We ran transition-state theory on rev-vdW-DF2//r2SCAN+rVV10 on the reaction O-H* + SiH(NMe2)3 → O-SiH(NMe2)2* + HNMe2 (SiH(NMe2)3 = tris(dimethylamino)silane) at a full inhibitor layer of (dimethylamino)trimethylsilane (bound by SiMe3(NMe2) + H* → SiC3H9* + C2H7N; 2.8 per nm²) on a-SiO2 with an OH site density of 4.1 sites/nm² (lateral cell area 1.45 nm², under 10 Pa of gas) (remark: not checked against measurements; a higher saddle may lie on the way; an unconfirmed saddle; one patch of a glass that a learned potential made; the slab has a lower form; with estimated vibrations) and found that its Arrhenius activation energy of the reaction from the adsorbed state (250 °C) is 2.30 eV, its log10 of the rate constant of the reaction from the adsorbed state in s⁻¹ (250 °C) is -11.2 and its log10 of the reaction probability per collision (250 °C) is -25.3.